When the reaction O-[C5H13O2Si]* + MoF6 → O-MoF5* + [C5H13O2Si]F at a full inhibitor layer of trimethoxy(propyl)silane (bound by Si(nPr)(OMe)3 + H* → SiC5H13O2* + CH4O; 2.8 per nm²), less one molecule per cell, on amorphous SiO₂ surface with an OH density of 4.1 nm⁻² (1.45 nm² cell, gas at 10 Pa) is calculated with transition-state theory on HSE06-D3(BJ)//r2SCAN+rVV10 (remark: not checked against measurements; from a constrained structure, not a true saddle; one patch of a glass that a learned potential made; the slab has a lower form; with estimated vibrations), the log10 k_fwd (k_fwd in s⁻¹, adsorbed reactant) at 400 °C is -3.7.